monoclinic PdNb$_{2}$S$_{2}$Se$_{4}$ (C2/m), neutral S on the Se site (S$_{Se}$) (next to 2 Nb and 1 Pd), 27-atom simulation cell, with respect to the elemental phases; PBEsol (remark: doubtful: it includes the strain energy of another functional's geometry); formation energy E$_{f}$ -0.29 eV
Si2N2O (Cmc21), Na substituting for Si, 1 in 12; MS-B86bl; net spin magnetic moment per cell 3 μB; highest spin magnetic moment among all atomic sites 0.549 μB
cubic V$_{3}$Ru intermetallic (Fm$\bar{3}$m); mBEEF; density of states within about 0.2 eV of the Fermi energy 0.587 states/eV per atom; average v$_{F}$ 4.848 10⁵ m/s
cubic PuGe$_{3}$ (plutonium germanide) (Pm$\bar{3}$m), (111)-oriented surface, film 4.8 angstroms in thickness; PBEsol+SOC (remark: not the ground state); calculated bandgap 0.00 eV